1. Ga2TaTi3N2 (space group P3m1), Mn substitutional on Ti (Mn_Ti) (site 2 of 3), 1-in-12 replacement: GGA-PBEsol density of states within about 0.4 eV of the Fermi level 0.470 states/eV per atom, spin polarisation near the Fermi level 1.43 %, net spin moment of the cell 2.458 μB, largest spin moment on one atom 2.357 μB
2. In2AlSb3 (space group P1), Mg substituting for Al, 1 in 6: GGA-PBEsol density of states within about 0.4 eV of the Fermi level 0.399 states/eV per atom